Computed values

Compound	Space group	Case	Theory	Remark	Effective mass of electrons [m₀]
Rb4MoSe4	No. 215	-	DFT (PBE)	-	0.93
ordered Mg0.5Zn0.5Ge0.5Si0.5N2	No. 1	-	GLLB-SC	-	0.28
ordered Sc0.6Al0.2In0.2N	No. 8	-	DFT (PBEsol)	-	0.50
ordered InTe0.5Se0.5	No. 186	-	r2SCAN+D3(BJ)	-	0.10
WTeMo2O12	No. 44	-	DFT-LDA	doubtful	0.54
As3SbSe3Te3	-	isolated sheet	r2SCAN meta-GGA	-	0.11
Ga6Te4SeS	No. 8	-	r2SCAN+D3(BJ)	-	0.34
GaAl3B2AsP5	No. 8	-	DFT (PBE)	-	0.31
ordered GeS0.5Se0.5	No. 11	isolated sheet, 3 layers	WC	-	0.32
HfGeSi4N8	No. 82	-	GFN1-xTB (tight binding)	-	1.20
Sb6SSe2Te6	Cm	-	PBE+D3(BJ)	doubtful: the gap is so narrow that the bands may be inverted	0.19
ScZnAlO4	No. 74	-	DFT (PBEsol)	-	0.35